DFT results

Q: What does HSE06 give for the (110) facet of Ca2Sr5 (No. 12) (10.6 Å thick film)?
A: The work function is 2.62 eV.

Q: What does PBEsol give for NbTa2HfN4 (No. 156)?
A: The elastic constant C33 is 653.3 GPa, the elastic constant C44 is 185.8 GPa, the Poisson's ratio (Hill average) is 0.244, the longitudinal speed of sound in a polycrystal is 6.728 km/s, the transverse speed of sound in a polycrystal is 3.914 km/s and the elastic Debye temperature is 587.6 K.

Q: What does HSE06 give for Nb2TaKRb2O9 (No. 156)?
A: The hole mass (harmonic mean over directions) is 1.639 m_e, the elastic constant C11 is 218.4 GPa, the elastic constant C12 is 73.82 GPa, the elastic constant C13 is 37.93 GPa, the elastic constant C33 is 219.3 GPa and the elastic constant C44 is 21.31 GPa.

Q: What does PET-MAD-S 1.6 (machine-learned potential) give for the (10-10) surface of SrAu2AgZn2 (P-3m1) (3.9 Å film)?
A: The surface energy is 1.01 J/m².

Q: What does PBEsol give for the (100) surface of CuGe2As3 (Imm2) (4.0 Å film)?
A: The surface energy is 0.59 J/m².

Task: estimate the SG4 result for Ir substituting for Pt (next to 6 Pd and 6 Pt) in YPt2Pd3 (C2/m) (1 in 12) (remark: doubtful: it includes the strain energy of another functional's geometry).
Answer: substitution energy 0.39 eV

Q: What does PBEsol give for the (11-20) surface of Cd2Zn2S3Te (R3m) (8.1 Å film)?
A: The ionization energy is 5.57 eV.

Task: estimate the EV93 result for the Co_Nb defect in RhNb (No. 123) (1 out of 16).
Answer: density of states within about 0.4 eV of the Fermi level 0.824 states/eV per atom

Q: What does r²SCAN give for the (110) facet of Zn4IrY5 (No. 123) (9.9 Å thick film)?
A: The calculated band gap is 0.00 eV.

Q: What does r²SCAN give for the Pd_Mg defect (3-fold site) in hexagonal Mg3BN3 (1 out of 24)?
A: The net spin moment of the cell is 2 μB and the largest spin moment on one atom is 0.871 μB.

Task: estimate the PBEsol result for P substituting for Si (next to 4 Si) in GeSi2 (P63/mmc) (1 in 24) (remark: doubtful).
Answer: net spin moment of the cell 0.293 μB and largest spin moment on one atom 0.017 μB

Q: What does HSE06+D3(BJ) give for the neutral Te_S defect (next to 3 Bi and 3 Sb) in Bi3SbS3Te3 (No. 8) (supercell of 30 atoms)?
A: The calculated widest gap near the Fermi level is 0.992 eV and the calculated gap between filled and empty levels is 0.992 eV.

Q: What does r2SCAN+rVV10 give for the (11-20) facet of Al3Cu2Ni2 (No. 160) (4.0 Å thick film)?
A: The density of states within about 0.2 eV of the Fermi level is 0.834 states/eV per atom.

Q: What does r²SCAN give for Cu2Sr2OSeF2 (No. 99)?
A: The volume is 16.0 Å³ per atom.

Task: estimate the PBEsol result for the (001) surface of InHBr (C2/m) (13.4 Å film).
Answer: distance between the film's outermost nuclei 11.50 Å and shortest distance between two atoms 0.763 Å

Q: What does GW (G0W0@r2SCAN) give for AlGa4In3As8 (No. 6)?
A: The calculated band gap is 0.73 eV.

Task: estimate the r²SCAN result for the W_Hf defect (site 2 of 4) in TiHf7C8 (No. 166) (1 out of 21).
Answer: lattice constant a 3.249 Å, lattice constant c 63.48 Å, mean distance from the doped site to its 6 nearest neighbours 2.229 Å and change in volume per atom -0.953 %

Task: estimate the PBEsol result for the Ge_Al defect in Al2Y6O (No. 225) (Ge doping level: 25%).
Answer: density of states within about 0.4 eV of the Fermi level 0.892 states/eV per atom

Q: What does r2SCAN+rVV10 give for Pt2Hf2Se3Te5 (No. 8)?
A: The density of states within about 0.4 eV of the Fermi level is 0.178 states/eV per atom.

Task: estimate the HSE12 result for the (11-20) surface of In4P3As (R3m) (8.4 Å film).
Answer: electron affinity 3.65 eV

Q: What does PBEsol+DMFT give for the Sn_Pd defect (site 1 of 4) in Pd20Te7 (No. 148) (1 out of 20)?
A: The largest lasting moment of a d shell in the paramagnet is 0.023 μB and the largest instantaneous moment of a d shell is 0.688 μB.

Q: What does r²SCAN give for Ge substituting for In (site 2 of 3) in Ca2AgIn8 (P4/mmm) (1 in 32)?
A: The lattice constant a is 4.781 Å, the lattice constant c is 12.12 Å, the mean distance from the doped site to its 12 nearest neighbours is 3.279 Å and the change in volume per atom is -0.537 %.

Q: What does WC give for the (11-20) facet of Al2Ga2BAs5 (No. 160) (5.8 Å thick film)?
A: The electron affinity is 4.61 eV.

Task: estimate the r²SCAN result for a neutral In vacancy in ZrPtIn (F-43m) (24-atom cell).
Answer: density of states within about 0.4 eV of the Fermi level 1.098 states/eV per atom

Task: estimate the HISS result for the O_C defect in NaCl-type ThC (1 out of 16).
Answer: density of states within about 0.4 eV of the Fermi level 0.183 states/eV per atom

Q: What does HSE06 give for AlGa3SiO8 (No. 8)?
A: The calculated widest gap near the Fermi level is 4.972 eV and the calculated gap between filled and empty levels is 4.972 eV.

Task: estimate the r²SCAN result for the (10-10) surface of Ni3In (P63/mmc) (4.6 Å film) (remark: doubtful: it includes the strain energy of another functional's geometry).
Answer: surface energy 1.35 J/m²

Q: What does r²SCAN give for Co4RuZr5 (No. 123)?
A: The magnetic moment is 0.40 μB per atom.

Q: What does r2SCAN+SOC give for Bi substituting for Ge (5-fold site) in BaPtGe3 (I4mm) (1 in 15)?
A: The density of states within about 0.4 eV of the Fermi level is 0.317 states/eV per atom.

Task: estimate the PBEsol result for the (11-20) facet of Zr3O (No. 182) (5.6 Å thick film).
Answer: surface energy 2.27 J/m²

Task: estimate the PBEsol result for the Cr_Al defect in B2 AlFe (1 out of 16) (remark: doubtful).
Answer: net spin moment of the cell 8.82 μB

Q: What does rev-vdW-DF2 give for the neutral B_i defect in Cu2CaGe (No. 194) (supercell of 32 atoms)?
A: The density of states within about 0.4 eV of the Fermi level is 0.360 states/eV per atom.